Calculated properties

r2SCAN meta-GGA predicts that Cd₇(BO₃)₄ (space group P2₁/c) has a rigidity modulus of 35 GPa and a Young's modulus E of 94 GPa. r2SCAN+rVV10 gives Cu2HgGeTe4 (space group P21/m) a formation energy from the elements of -0.1 eV per atom. r2SCAN meta-GGA predicts that the (102) surface of La6Ac2O10NF (space group Pm) has an electron affinity at the semilocal level of 0.79 eV and a VBM depth below vacuum (semi-local functional) of 3.82 eV. a learned potential, on a structure that the potential relaxed and DFT didn't gives Y5Ir2Si2 (space group Pnma) a mean atomic volume of the structure optimised with a machine-learned potential and not with DFT of 22.47 Å3/atom, a ΔEf with both energy and relaxation from an ML potential instead of DFT of -0.767 eV per atom and a ΔE_MLIP vs. competing phases (MLIP-relaxed, not DFT-relaxed) of 94 meV/atom.